Calculated properties

[HSE06 on r²SCAN geometries] amorphous indium gallium zinc oxide with an atomic ratio of In:Ga:Zn = 1:3:2, O atom (neighbours Ga at 1.86 Å (which has 4 O), Ga at 1.92 Å (4 O), Ga at 1.95 Å (3 O); 2.98 Å from the defect) at an O vacancy (charge 0; the missing O was bonded to 2 Ga and 1 Zn; nearest metals Ga at 1.6 Å, Ga at 1.7 Å, Zn at 1.8 Å, Ga at 3.7 Å and Zn at 3.9 Å) (remark: such values missed their lab check; a learned potential made the glass): oxygen-17 quadrupolar coupling C_Q = 6.01 MHz, quadrupolar asymmetry = 0.22